Simulation summary

Ti4Mn3Fe (space group P4/mmm), Mg substituting for Ti (next to 8 Mn), 1 in 16 by PBEsol+DMFT → maximum long-time d-shell magnetic moment in the paramagnetic phase 1.560 μ_B, maximum short-time (τ = 0) d-shell moment 2.491 μ_B